DFT results

CoNiCuAl<sub>2</sub> (P3m1), (11-20) surface, 7.8 Å thick layer
functional: mBEEF
remark: doubtful: it includes the strain energy of another functional's geometry
E<sub>surf</sub>: 1.73 J/m2

Ba2ZrTiO6 (Fm-3m), neutral Zr-on-Ba antisite, 30-atom cell, from the pure elements
functional: r2SCAN meta-GGA
formation energy: 3.26 eV